Simulation summary

Within DFT-HSE06, Ti at the Hf position adjacent to an O vacancy in monoclinic HfO2 (P21/c) (lowest formation energy configuration for each q) (remark: the supercell may bias an open shell's anisotropy; not checked against measurements) is found to have a change in defect formation energy at -1.5% volumetric strain under hydrostatic deformation, charge state +1, Fermi level at the VBM of -70 meV, a change in defect formation energy at +1.5% volumetric strain under hydrostatic deformation, charge state +1, Fermi level at the VBM of 52 meV, a formation enthalpy change of the defect in charge state +1 with -2% equibiaxial strain in the (001) plane, Fermi energy at the valence-band edge of -228 meV, a formation enthalpy change of the defect in charge state +1 with +2% equibiaxial strain in the (001) plane, Fermi energy at the valence-band edge of 86 meV, a strain-induced shift in formation energy for charge state q = +1 with E_F at the valence band maximum, uniaxial stress along [100], ε = -1% of -35 meV and a strain-induced shift in formation energy for charge state q = +1 with E_F at the valence band maximum, uniaxial stress along [100], ε = +1% of 29 meV.